Simulation summary

According to PBEsol, the point defect Sr_{Rh}× in Ga2NiRhSr [#119] (25-atom supercell) has a density of electronic states g(E) within roughly 0.4 eV on either side of the Fermi level of 0.568 states/eV per atom.
At the vdW-DF2 level, Ca3PBr2Cl [P4/mmm] shows a mean atomic volume of 29.5 Å³ per atom.
According to r²SCAN, InGa3As3Sb [P3m1] has a cell parameter a of 8.320 Å and a unit cell dimension c of 13.74 Å.
According to HSE06, the point defect V_{Ga}× (site 2 of 2) in Ga2InSc3N6 [#38] (pure-element reservoirs, 24-atom supercell) (remark: doubtful: it includes the strain energy of another functional's geometry) has a ΔEf of 6.35 eV.
According to r2SCAN+D3(BJ), a neutral Zn vacancy in V2ZnN [R-3m] (28-atom cell) has a density of electronic states g(E) within roughly 0.4 eV on either side of the Fermi level of 0.616 states/eV per atom.
At the r2SCAN+D3(BJ) level, Pt3ZrS2Se6 [#156] shows a density of electronic states g(E) within roughly 0.4 eV on either side of the Fermi level of 0.137 states/eV per atom.
According to PBEsol, Al5Cu2Co2Ir [#12] has a ΔEf of -0.43 eV per atom.
At the r2SCAN+SOC level, the (100) surface of CdZnS2 [P-4m2] (5.9 Å film) (remark: doubtful: it includes the strain energy of another functional's geometry) shows a surface formation energy of 0.53 J/m^2.